Crystal  Case  Functional  Remark  Enthalpy at 298 K relative to the separated reactants [kJ/mol]
initial complex formed between RhCl₂F and HF in the gas phase before protolytic cleavage to RhClF₂ and HCl  on the triplet surface  PBE0-D3(BJ)//ωB97X-D3(BJ)  not checked against measurements  -39.6